DFT results

nonpolar o-phase (Pbcn) Hf0.5Zr0.5O2 (111) film with 5 layers of metal ions and vacuum on both sides, indices based on a 4.9 × 5.7 × 5.2 Å unit cell, layered Hf/Zr ordering, 1 adsorbed HF per face, 48 Å² surface cell / r²SCAN+rVV10 (remark: not checked against measurements; it may have no barrier to the lower form; sensitive to the arrangement of H; only metastable; the k-mesh can miss a band edge) / ionization potential (IP) at the face with the higher vacuum level: 7.67 eV / ionisation potential referenced to the lower of the two faces' vacuum levels: 7.58 eV / electron affinity of the surface with the higher vacuum level: 2.87 eV / electron affinity relative to the lower of the film's two vacuum levels: 2.77 eV / theoretical band gap (counting any surface states): 4.81 eV